DFT (r2SCAN) predicts that Ar$_{2}$NaSbF$_{6}$ [No. 225] has a total magnetic moment per atom of 0.0 μ_B/atom.

DFT (r2SCAN) gives KAgF$_{3}$ (potassium trifluoroargentate(II)) [No. 221] a total magnetic moment per atom of 0.0 μ_B/atom.

DFT (r2SCAN) predicts that Li$_{4}$Ge [No. 198] has a total magnetic moment per atom of 0.0 μ_B/atom.

DFT (r2SCAN) gives Eu$_{2}$IrCu$_{3}$ [No. 166] a total magnetic moment per atom of 2.4 μ_B/atom.

r²SCAN+rVV10 gives Ca2ThS3 [P-3m1] a total magnetic moment per atom of 0.0 μ_B/atom.

r²SCAN+U predicts that LiCrSnO$_{4}$ [No. 74] has a total magnetic moment per atom of 0.0 μ_B/atom.

r²SCAN+U gives Cs$_{12}$Cr$_{5}$O$_{16}$F$_{7}$ [No. 5] (remark: the magnetic order is undecided) a total magnetic moment per atom of 0.1 μ_B/atom.

DFT (r2SCAN) predicts that α-strontium uranate has a total magnetic moment per atom of 0.0 μ_B/atom.

hybrid DFT (HSE06) gives Sr$_{3}$GeO$_{5}$ [No. 130] a total magnetic moment per atom of 0.0 μ_B/atom.

DFT (r2SCAN) predicts that YScNi$_{2}$Si$_{4}$ [No. 51] has a total magnetic moment per atom of 0.0 μ_B/atom.

r²SCAN+rVV10 gives BaCdO$_{2}$ [No. 152] a total magnetic moment per atom of 0.0 μ_B/atom.

r²SCAN+rVV10 gives KLiCdS$_{2}$ [No. 119] a total magnetic moment per atom of 0.0 μ_B/atom.